Si(100)-(2×1) with NH<sub>2</sub>- and H-capped dimer ends, the NH<sub>2</sub> ends all on one side of the row, recoil ejection of Si from the surface, Si kicked along the outward surface normal with 13.48 eV, bonded by 4 Si-Si bonds, 3.49 Å beneath the topmost atom, 1.18 nm² supercell, T = 0 K, single trajectory | r²SCAN molecular dynamics | kinetic energy of Si along the surface normal at t = 5.71 fs 11.84 eV | kinetic energy of Si along the surface normal at t = 12.06 fs 8.77 eV | kinetic energy of Si along the surface normal at t = 18.11 fs 6.86 eV | kinetic energy of Si along the surface normal at t = 26.26 fs 5.05 eV | kinetic energy of Si along the surface normal at t = 34.95 fs 3.94 eV | kinetic energy of Si along the surface normal at t = 45.81 fs 3.34 eV